formula  symmetry  theory  remark  result
AsGa6P2Sb3  P3m1, trigonal  PBEsol  -  Voigt–Reuss–Hill shear modulus 37.23 GPa; isotropic Young's modulus in the Voigt–Reuss–Hill (VRH) scheme 92.99 GPa; elastic stiffness constant C11 116.6 GPa; elastic stiffness constant C12 36.30 GPa; elastic stiffness constant C13 30.19 GPa; elastic stiffness constant C33 129.3 GPa
Ag2CdTe4Th  P2/m, monoclinic  PET-MAD-S 1.6 (machine-learned potential)  -  Voigt–Reuss–Hill shear modulus 13.54 GPa; isotropic Young's modulus in the Voigt–Reuss–Hill (VRH) scheme 36.64 GPa; polycrystalline Poisson's ratio ν (Hill average) 0.353; longitudinal acoustic velocity (polycrystalline average) 2.804 km/s; isotropic aggregate VS 1.337 km/s; elastic-constant Debye temperature TD 145.2 K
CaCdC4N4S4  C2  PBEsol  -  Voigt–Reuss–Hill shear modulus 5.74 GPa; isotropic Young's modulus in the Voigt–Reuss–Hill (VRH) scheme 14.57 GPa; polycrystalline Poisson's ratio ν (Hill average) 0.269; longitudinal acoustic velocity (polycrystalline average) 2.767 km/s; isotropic aggregate VS 1.555 km/s
AgMgScTe3  Cm, monoclinic  PBEsol  -  Voigt–Reuss–Hill shear modulus 7.16 GPa; isotropic Young's modulus in the Voigt–Reuss–Hill (VRH) scheme 20.31 GPa; polycrystalline Poisson's ratio ν (Hill average) 0.418; longitudinal acoustic velocity (polycrystalline average) 3.285 km/s; isotropic aggregate VS 1.235 km/s
AgAlIn4Te8  P-42m, tetragonal  PBEsol  -  Voigt–Reuss–Hill shear modulus 13.93 GPa; isotropic Young's modulus in the Voigt–Reuss–Hill (VRH) scheme 35.71 GPa; elastic stiffness constant C11 40.28 GPa; elastic stiffness constant C12 22.21 GPa; elastic stiffness constant C13 20.89 GPa
MgO8Sb4  P-1, triclinic  MACE-MPA-0 (machine-learned potential)  -  Voigt–Reuss–Hill shear modulus 32.68 GPa; isotropic Young's modulus in the Voigt–Reuss–Hill (VRH) scheme 85.67 GPa; polycrystalline Poisson's ratio ν (Hill average) 0.311; longitudinal acoustic velocity (polycrystalline average) 4.673 km/s; isotropic aggregate VS 2.448 km/s; elastic-constant Debye temperature TD 330.7 K
KSTl  P2_1/m, monoclinic  PET-OMat-S+D3(BJ) (machine-learned potential)  -  Voigt–Reuss–Hill shear modulus 9.49 GPa; isotropic Young's modulus in the Voigt–Reuss–Hill (VRH) scheme 24.41 GPa; polycrystalline Poisson's ratio ν (Hill average) 0.285; longitudinal acoustic velocity (polycrystalline average) 2.532 km/s; isotropic aggregate VS 1.387 km/s; elastic-constant Debye temperature TD 146.7 K
Pt6VW  P-6m2, hexagonal  PET-OMat-S (machine-learned potential)  -  Voigt–Reuss–Hill shear modulus 93.48 GPa; isotropic Young's modulus in the Voigt–Reuss–Hill (VRH) scheme 250.2 GPa; elastic stiffness constant C11 397.4 GPa; elastic stiffness constant C12 194.3 GPa; elastic stiffness constant C13 179.7 GPa; elastic stiffness constant C33 416.2 GPa
Ag2Li2P2Sr  R-3m, rhombohedral  MACE-MPA-0 (machine-learned potential)  -  Voigt–Reuss–Hill shear modulus 30.95 GPa; isotropic Young's modulus in the Voigt–Reuss–Hill (VRH) scheme 78.35 GPa; elastic stiffness constant C11 107.8 GPa; elastic stiffness constant C12 34.23 GPa; elastic stiffness constant C13 28.57 GPa; elastic stiffness constant C33 104.0 GPa
CaN6  P2_1/m, monoclinic  PET-OMat-S (machine-learned potential)  doubtful: the cell is unstable against strain in DFT  Voigt–Reuss–Hill shear modulus 12.18 GPa; isotropic Young's modulus in the Voigt–Reuss–Hill (VRH) scheme 30.47 GPa; polycrystalline Poisson's ratio ν (Hill average) 0.251; longitudinal acoustic velocity (polycrystalline average) 4.274 km/s; isotropic aggregate VS 2.465 km/s; elastic-constant Debye temperature TD 332.7 K
BaSrYAsO6  F-43m  MACE-MPA-0 (machine-learned potential)  -  Voigt–Reuss–Hill shear modulus 66.89 GPa; isotropic Young's modulus in the Voigt–Reuss–Hill (VRH) scheme 172.0 GPa; elastic stiffness constant C11 252.5 GPa; elastic stiffness constant C12 74.24 GPa; elastic stiffness constant C44 55.12 GPa; polycrystalline Poisson's ratio ν (Hill average) 0.286
N2YZr  R-3m, rhombohedral  MACE-MPA-0 (machine-learned potential)  -  Voigt–Reuss–Hill shear modulus 134.2 GPa; isotropic Young's modulus in the Voigt–Reuss–Hill (VRH) scheme 328.5 GPa; elastic stiffness constant C11 377.4 GPa; elastic stiffness constant C12 99.77 GPa; elastic stiffness constant C13 116.5 GPa; elastic stiffness constant C33 361.4 GPa
Al2MoNi  P4/mmm, tetragonal  HISS  doubtful: differences from other cells or methods may come from unequal k-meshes, smearings or other settings  Voigt–Reuss–Hill shear modulus 106.4 GPa; isotropic Young's modulus in the Voigt–Reuss–Hill (VRH) scheme 268.3 GPa; elastic stiffness constant C11 297.6 GPa; elastic stiffness constant C12 140.8 GPa; elastic stiffness constant C13 121.5 GPa; elastic stiffness constant C33 321.2 GPa
Au4K4SSe3  Pm, monoclinic  PET-MAD-S 1.6 (machine-learned potential)  -  Voigt–Reuss–Hill shear modulus 4.35 GPa; isotropic Young's modulus in the Voigt–Reuss–Hill (VRH) scheme 11.60 GPa; highest Γ-point phonon frequency of the simulation cell 322.4 1/cm; energy relative to the composition-weighted average of KAuS and KAuSe in their Pnma forms 0.597 meV atom⁻¹; polycrystalline Poisson's ratio ν (Hill average) 0.332; longitudinal acoustic velocity (polycrystalline average) 1.837 km/s
BCNi4Sc2Si2  Amm2, orthorhombic  PET-OMat-S (machine-learned potential)  -  Voigt–Reuss–Hill shear modulus 82.71 GPa; isotropic Young's modulus in the Voigt–Reuss–Hill (VRH) scheme 214.7 GPa; polycrystalline Poisson's ratio ν (Hill average) 0.298; longitudinal acoustic velocity (polycrystalline average) 7.094 km/s; isotropic aggregate VS 3.806 km/s; elastic-constant Debye temperature TD 556.8 K
Sn2GePb2  R-3m  PET-MAD-S 1.6 (machine-learned potential)  -  Voigt–Reuss–Hill shear modulus 18.02 GPa; isotropic Young's modulus in the Voigt–Reuss–Hill (VRH) scheme 47.11 GPa; elastic stiffness constant C11 66.92 GPa; elastic stiffness constant C12 29.10 GPa; elastic stiffness constant C13 26.05 GPa; elastic stiffness constant C33 70.66 GPa